r2SCAN+rVV10 predicts that an individual Co atom on an uncovered InAs(110) substrate has a shortest distance to an As atom at the transition state of the lowest-barrier hop of 2.41 Å, an adatom z coordinate at the saddle point of the easiest hop, with the clean surface's topmost atom at z = 0 of -0.48 Å, a net atomic charge from Bader analysis at the saddle of the easiest hop of 0.27 e and an unsigned Hirshfeld spin moment of the adatom in the transition state for the easiest hop of 1.71 Bohr magnetons.